Simulation summary

Ni6AlSb (Pmm2) was studied in PBEsol, where its atomic volume equals 11.7 Å3/atom.